First-principles data

## orthorhombic SRO
r2SCAN results
magnetic moment: 0.40 μB/atom
observed: saturation moment per atom = 0.32 μB (GdFeO3-type orthorhombic perovskite, approximate)

## Lu₂O₆U (Immm, No. 71)
r2SCAN results
lattice thermal conductivity κ_a at 300 K from r2SCAN BTE calculations: 8.14 W m⁻¹ K⁻¹
b-axis lattice thermal conductivity at 300 K from the Boltzmann transport equation with r2SCAN: 8.48 W m⁻¹ K⁻¹
c-axis κ_lat at 300 K from first-principles Boltzmann transport (r²SCAN): 8.19 W m⁻¹ K⁻¹
phonon mean free path at 50% cumulative lattice thermal conductivity at 300 K (BTE, r2SCAN): 24.5 nm
direction-averaged phonon thermal conductivity of the isotopically pure crystal at 300 K from the Boltzmann transport equation with r2SCAN: 8.27 W m⁻¹ K⁻¹
Γ_4ph/Γ_total of heat-carrying phonons at 300 K (r2SCAN, BTE): 4.9 %

## Ag2Ga2SeS3 (C2), (001) surface
r2SCAN results
specific surface energy: 0.42 J/m2

## Y₂Zn₃ (Cmcm, No. 63)
PBEsol results
E_form: -0.36 eV per atom